Compound	System	Method	Remark	Fermi level relative to the conduction band minimum [eV]
Si3Ge (P-4m2) with Sb on 1.04% of the Si sites (3.8×10²⁰ cm⁻³)	ordered alloy, periodic array of neutral dopants, site beside 2 Si and 2 Ge, at the undoped r2SCAN lattice, site symmetry mm2, no spin-orbit coupling	HSE06 on r²SCAN geometries	not checked against measurements; another form is close in energy, and other methods may prefer it; the sampled k-points may miss some valleys	0.301